Simulation summary

Formula; Case; Functional; Remark; Result
(2×1) Si(100) with Cl on every dimer atom, one each; "etch step (*Si)2(*SiCl)GeCl + Cl2(g) → (*Si)(*SiCl)GeCl2 + *SiCl (Cl2 breaking the Ge-Si back bond; Ge in place of the reacting Si atom), lateral cell area of 1.18 nm²"; rev-vdW-DF2//r2SCAN+rVV10; not checked against measurements; "adsorption energy before reaction (negative if bound) -0.17 eV; reaction energy (from the separated reactants to the product) -1.22 eV"
alpha-cristobalite SiO2 (101) surface, single silanol coverage 4.9 /nm²; "reaction O-AlMe(OiPr)* + H → O-AlMe* + iPrOH (ligand's removal by a hydrogen atom; following O-H* + AlMe2(OiPr) → O-AlMe(OiPr)* + CH4; the grafted Al is bonded to one O and one OH of the surface), 1.63 nm² slab cell"; ωB97M-V//r2SCAN+rVV10; not checked against measurements; "adsorption energy before reaction (negative if bound) 0.04 eV; reaction energy (from the separated reactants to the separated products) 1.23 eV; reaction energy (from the separated reactants to the adsorbed products, before desorption) 0.57 eV; desorption energy of the gaseous product 0.65 eV"